Simulation summary

We ran r2SCAN+rVV10 on the reaction P=O + HCl → P(Cl)-OH of one molecule with one P=O bond in borophosphosilicate glass (Si28B6P4O75, B:P:Si = 3:2:14) (at one 1.45 Å bond picked as typical, with the attacked P bonded to O at 1.45, O at 1.56, O at 1.56 and O at 1.58 Å, and the double bond's O to 1 P, in the product) (remark: the glass is a bond-switching model) and found that its net atomic charge on the attacked P (Bader) is 3.60 e, its QTAIM charge of the double-bond oxygen atom is -1.37 e, its Bader charge of the chlorine from the molecule is -0.58 e and its partial charge (Bader) on the transferred H is 0.66 e.